Simulation summary

With rMS-RPBEl, we obtain for cubic V₃Hg (Pm-3n) a net magnetic moment μ of 0.56 Bohr magnetons per atom.
With PBEsol, we obtain for PdFeOTe (P4/nmm) (at 1.5 GPa) a net magnetic moment μ of 0.76 Bohr magnetons per atom.
Calculations on monoclinic VAg₄ (C2/m) with PBEsol+SOC yield a net magnetic moment μ of 0.00 Bohr magnetons per atom.
With HSE06, we obtain for cubic NdNi₄Cd (F-43m) a net magnetic moment μ of 0.31 Bohr magnetons per atom.
With r²SCAN+SOC, we obtain for antiperovskite Co3MgC (Pm-3m) a net magnetic moment μ of 0.32 Bohr magnetons per atom.
With vdW-DF-cx, we obtain for trigonal Fe₂Co₃Sn (P-3m1) a net magnetic moment μ of 1.67 Bohr magnetons per atom.
With HSEsol, we obtain for NaAlVO4 (I-4) a net magnetic moment μ of 0.14 Bohr magnetons per atom.
With r2SCAN, we obtain for tetragonal MoGaO₄ (I4₁md) a net magnetic moment μ of 0.17 Bohr magnetons per atom.